crystal, system, method, remark, result
surface reaction RuO(C6H6)_ads → Ru(C6H6)_ads + O_ads on single-crystal Ru(10-11), -, r2SCAN+rVV10//rev-vdW-DF2, "the same calculation in rev-vdW-DF2 missed its lab check; close to its periodic image, so may depend on the cell's size", activation barrier from the adsorbed reactant 0.38 eV
reaction MoHCp(CO)2* → MoHCp(CO)* + CO* on Mo(110), -, rev-vdW-DF2, this method missed its lab check, activation barrier from the adsorbed reactant 0.45 eV
reaction SiN(C(CH3)(NCH(CH3)2))(CH(CH3)2)* → iPr-amd* + Si* on Si-terminated NiSi2(111), "iPr-amd: N,N'-diisopropylacetamidinate", RPBE//rev-vdW-DF2, -, activation barrier from the adsorbed reactant 1.07 eV
transfer of one H atom from adsorbed C6H6 to the Rh(111) surface to leave adsorbed cyclo[CCHCHCHCHCH], -, optB88-vdW//rev-vdW-DF2, the same calculation in rev-vdW-DF2 missed its lab check, activation barrier from the adsorbed reactant 1.22 eV; energy of the transition state relative to the gas-phase reactant -0.99 eV
dissociation of adsorbed Al(C2H5)Cl into adsorbed Al(C2H5) and Cl on the Al/Ir-terminated IrAl(110) surface, -, r2SCAN+rVV10//rev-vdW-DF2, the same calculation in rev-vdW-DF2 missed its lab check, activation barrier from the adsorbed reactant 0.15 eV
HN(CH3)2* → N(CH3)2* + H* on the Si-terminated Mo5Si3(110) surface, -, RPBE//rev-vdW-DF2, -, activation barrier from the adsorbed reactant 0.74 eV; energy of the transition state relative to the gas-phase reactant 0.53 eV
reaction TiCpCl* → Ti(Cp)* + Cl* on Al-terminated γ-TiAl(110), -, optB88-vdW//rev-vdW-DF2, the same calculation in rev-vdW-DF2 missed its lab check, activation barrier from the adsorbed reactant 0.45 eV
"SiH3CH2CHCH2* dissociation to SiH2CH2CHCH2* + H* on Si-terminated RhSi(011), a MnP-type structure indexed with b < a < c", -, RPBE//rev-vdW-DF2, it probably has a faster way to split; the saddle is mainly another motion than the bond's breaking, activation barrier from the adsorbed reactant 0.35 eV; energy of the transition state relative to the gas-phase reactant 0.25 eV